We ran DFT-PBE on the point defect P_{C} in Nb2WCN2 [#156] (substituted fraction x = 1/4) and found that its average DOS within approximately ±0.4 eV of the Fermi level is 0.154 states/eV per atom.
We ran DFT (LDA) on Fe5Co2 [#69] (biaxial ε_∥ = +1.2% in (001) ∥ {110}_cubic) and found that its average DOS within approximately ±0.4 eV of the Fermi level is 1.112 states/eV per atom, its spin polarization near the Fermi level is -20.06 % and its maximum local spin moment is 2.564 Bohr magnetons.
When Zr substituting for Ti in TaTiCN [P4/mmm] (1 in 8) is calculated with DFT-PBE, the average DOS within approximately ±0.4 eV of the Fermi level is 0.356 states/eV per atom.
We ran DFT-PBE on the point defect Fe_{Ni} (site 1 of 2) in PtNi3Si8 [#123] (substituted fraction x = 1/6) and found that its average DOS within approximately ±0.4 eV of the Fermi level is 0.250 states/eV per atom.
When the point defect Ta_{Al}^{0} (next to 4 Al, 4 Ta and 4 Ti) in TiTaAl2 [#12] (simulation box of 36 atoms) is calculated with DFT (LDA), the average DOS within approximately ±0.4 eV of the Fermi level is 0.614 states/eV per atom.
We ran DFT-PBEsol on the point defect Nb_{Ta} in TaRe [#65] (substituted fraction x = 1/16) and found that its average DOS within approximately ±0.4 eV of the Fermi level is 0.523 states/eV per atom.
When the point defect Sb_{W} in ordered W0.5Mo0.5N [#25] (substituted fraction x = 1/8) is calculated with DFT-PBEsol, the average DOS within approximately ±0.4 eV of the Fermi level is 0.479 states/eV per atom.
We ran r²SCAN+rVV10 on the point defect As_{Se} (next to 3 Ta) in TaSnSe4 [#164] (As doping level: 6.25%) and found that its average DOS within approximately ±0.4 eV of the Fermi level is 0.275 states/eV per atom.
We ran DFT-PBE on In substituting for Ge (site 2 of 3) in SnGe5Si2 [Cm] (5% In) (remark: doubtful) and found that its average DOS within approximately ±0.4 eV of the Fermi level is 0.122 states/eV per atom.
We ran DFT-r2SCAN on Ta2V2C3N [#42] and found that its average DOS within approximately ±0.4 eV of the Fermi level is 0.750 states/eV per atom and its enthalpy of mixing ΔH_mix from the Pmm2 end members TaVN2 and TaVC2 is 33.62 meV/atom.
We ran DFT-PBEsol on NbW [#221] and found that its average DOS within approximately ±0.4 eV of the Fermi level is 0.684 states/eV per atom, its Drude ħω_p (rms average over x, y and z) is 8.119 eV and its ρ_0λ averaged over transport directions is 6.824 10⁻¹⁶ Ω m².
When NbSiC2 [#156] is calculated with DFT-PBEsol (remark: doubtful: the average over energy may be far from the value at the Fermi level itself, and can even change the other way), the average DOS within approximately ±0.4 eV of the Fermi level is 0.246 states/eV per atom.